{"formula": "unsupported (010) nanosheet comprising 4 cationic layers of orthorhombic Pca21-ZrO2", "case": "polar c axis, bare surfaces", "xc": "r2SCAN+rVV10", "remark": "the same calculation in HSE06 missed its lab check; the k-mesh can miss a band edge", "average bulk-referenced IP of the two surfaces [eV]": 7.63}
{"formula": "LuAu2In", "sg": "Fm-3m", "case": "r2SCAN structure", "xc": "HSE06", "ballistic conductance per unit area across the (001) plane [×10¹⁵ S/m²]": 0.622, "ballistic conductance per unit area across the (110) plane [×10¹⁵ S/m²]": 0.629, "ballistic conductance per unit area across the (111) plane [×10¹⁵ S/m²]": 0.670}
{"formula": "Si", "case": "Cl-Sb pair (Cl_{i}–Sb_{Si}), overall spin moment 0 μB when the defect charge is +2, 1 μB when it is +1", "xc": "HSE06", "remark": "one charge is never the lowest (negative U); the pair isn't bound at some charges", "(2+/+) defect level above the top of the valence band [eV]": 0.70, "(2+/+) defect level below the bottom of the conduction band [eV]": 0.44}
{"formula": "cubic Mo", "sg": "Im-3m", "case": "free-standing wire, 0.62 nm across and running along [100],, periodic cell of 6 atoms, current parallel to the wire, at 300 K", "xc": "RPBE on rescaled r2SCAN geometries", "remark": "not checked against measurements; very sensitive to the Fermi level", "ballistic conductance at -0.2 eV relative to the Fermi level [G₀]": 6.43, "ballistic conductance at -0.1 eV relative to the Fermi level [G₀]": 6.67, "ballistic conductance at +0.1 eV relative to the Fermi level [G₀]": 2.88, "ballistic conductance at +0.2 eV relative to the Fermi level [G₀]": 4.06}
{"formula": "bare Ir(111)", "case": "C atom (bonded to 3 H and C; C-C 1.53 Å) of intact adsorbed AlEt3, coverage 0.98 per nm²", "xc": "PBEsol ΔSCF on r2SCAN+rVV10 geometries", "remark": "its lab check passed, but had no case like this; partly dissociated, with a bond stretched by over 18%", "binding energy E_b of the carbon 1s level with respect to the Fermi energy after calibration to one experimental line [eV]": 284.06}
{"formula": "Ru(0001), with a quarter layer of O in hcp hollows (2×2)", "case": "surface Ru atom (bonded to H and 9 Ru; 1.2 Å below the adsorbate-free surface's top heavy atom; one of 2 alike) beside intact adsorbed 3-hexyne, coverage 0.99 per nm²", "xc": "PBEsol ΔSCF on r2SCAN+rVV10 geometries", "remark": "its lab check passed, but had no case like this", "binding energy E_b of the ruthenium 3d5/2 level with respect to the Fermi energy after calibration to one experimental line [eV]": 279.59, "Ru 3d5/2 chemical shift referenced to the substrate's own Ru 3d5/2 line [eV]": -0.40}
{"formula": "wurtzite-structure AlN with 6.25% cation-site occupancy by silicon and 2.08% charge-compensating metal-site vacancies", "case": "(0001) film, 0% biaxial strain, one Al44Si3N48 SQS, single-domain", "xc": "r2SCAN+rVV10", "remark": "not checked against measurements", "C11 [GPa]": 397, "C12 [GPa]": 136, "C13 [GPa]": 104, "C33 [GPa]": 374, "C44 [GPa]": 119}
{"formula": "layer of adsorbed Br atoms on Si/Ti-terminated C54 TiSi2(131) (lattice parameters a < b < c)", "case": "periodic surface cell of 1.11 square nanometres", "xc": "r2SCAN+rVV10//rev-vdW-DF2", "remark": "not checked against measurements", "mean reaction energy per adsorbate for forming the adlayer from Br2(g), at 0.9 nm⁻² [eV]": -2.69, "mean reaction energy per adsorbate for forming the adlayer from Br2(g), at 1.8 nm⁻² [eV]": -2.66, "mean reaction energy per adsorbate for forming the adlayer from Br2(g), at 2.7 nm⁻² [eV]": -2.64, "mean reaction energy per adsorbate for forming the adlayer from Br2(g), at 4.5 nm⁻² [eV]": -2.43, "mean reaction energy per adsorbate for forming the adlayer from Br2(g), at 5.4 nm⁻² [eV]": -2.38, "mean reaction energy per adsorbate for forming the adlayer from Br2(g), at 7.2 nm⁻² [eV]": -2.06}
{"formula": "reaction cyclo[CCHCHCHCHCH]* → cyclo[CCCHCHCHCH]* + H* on Mo/N-terminated β-Mo2N(001)", "xc": "harmonic transition-state theory on RPBE//rev-vdW-DF2", "lg(k_fwd/s⁻¹) at 200 °C": 9.8, "lg(k_fwd/s⁻¹) at 300 °C": 10.4, "lg(k_fwd/s⁻¹) at 400 °C": 10.9, "base-10 logarithm of the per-site reverse rate constant in s⁻¹ at 300 °C and unit coverages": 8.4}
{"formula": "F⁻-induced rupture of the Si–Si bond in the model silicon cluster Si(SiH3)(OH)2-SiH3 in water with NH4⁺ present", "case": "3 more waters included explicitly, 1 mol dm⁻³ etchant with its components already associated, proceeds associatively", "xc": "r2SCAN-D4/SMD//B3LYP-D4", "remark": "this method missed its lab check", "Gibbs free energy of the reactant complex relative to the separated reactants at 25 °C [kJ/mol]": 5.2, "Gibbs free energy of the first transition state (Si-F bond formation) relative to the separated reactants at 25 °C [kJ/mol]": 37.6, "Gibbs energy change from the separated reactants to the first intermediate (adduct) at 25 °C [kJ/mol]": 28.4, "Gibbs free energy of TS2 (Si–Si bond cleavage) relative to the separated reactants at 25 °C [kJ/mol]": 45.2, "ΔG(separated reactants → Int2) at 25 °C, with the bond cleaved and a new substituent on the central atom [kJ/mol]": 24.8, "free energy of the third activated complex (H transfer) relative to the sum of the individual reactant free energies at 25 °C [kJ/mol]": 21.1}
{"formula": "Ge(100)-(2×1), with one OH and one H on each dimer, and every OH on the same side of the row", "case": "Mo atom (in ClMoO2; bonded to 2 O and Cl, and to 2 O of the surface) of the adsorbed product of the step O-H* + MoO2Cl2 → O-MoO2Cl* + HCl, coverage 0.78 per nm²", "xc": "r2SCAN ΔSCF on r2SCAN+rVV10 geometries", "remark": "its lab check passed, but had no case like this; its calibration, in a metal, may not carry over; the product may have lower forms; less sure, as electrons probably drifted into a level that the hole pulls down; functionals disagree widely; less sure for a transition metal in a compound", "E_B(Mo 3d5/2) (adsorbate-free surface E_vac = 0, calibrated to one experimental line) [eV]": 236.58}
{"formula": "the aqueous equilibrium [WO2(C3H2O4)(OH)(H2O)]⁻ ⇌ [WO2(C3H2O4)(OH)2]²⁻ + H⁺", "case": "ligand, in any protonation state: malonate", "xc": "ωB97M-V/SMD//B3LYP-D4 with 12 explicit outer waters", "remark": "this method missed its lab check; the method's mean absolute error on like measurements is 1.6 log units", "pK_a at 25 °C": 3.7, "ΔG° of reaction at 25 °C [kJ/mol]": 21.2}